First-principles data

compound	space group	case	theory	remark	result
AlCrO3	R3c, no. 161	temperature: 600	Boltzmann equation in r2SCAN+U	without scattering by spins	average lattice thermal conductivity at 600 K (r2SCAN+U) 13.7 W/mK; lowest directional κL at 600 K (r2SCAN+U, phonon BTE) 13.25 W/mK; lattice thermal conductivity anisotropy κ_max/κ_min at 600 K (r2SCAN+U, BTE) 1.10
AcVO4	P21/c	temperature: 600	Boltzmann equation in r2SCAN+U	-	average lattice thermal conductivity at 600 K (r2SCAN+U) 1.45 W/mK; lowest directional κL at 600 K (r2SCAN+U, phonon BTE) 1.32 W/mK; lattice thermal conductivity anisotropy κ_max/κ_min at 600 K (r2SCAN+U, BTE) 1.27; r2SCAN+U BTE mode-averaged phonon linewidth normalized by frequency at 600 K 5.58 %; off-diagonal share of the phonon thermal conductivity at 600 K in an r2SCAN+U BTE calculation 30.25 %
V2SiO5	Fddd	temperature: 600	Boltzmann equation in r2SCAN+U	without scattering by spins	average lattice thermal conductivity at 600 K (r2SCAN+U) 6.60 W/mK; lowest directional κL at 600 K (r2SCAN+U, phonon BTE) 3.77 W/mK; lattice thermal conductivity anisotropy κ_max/κ_min at 600 K (r2SCAN+U, BTE) 2.11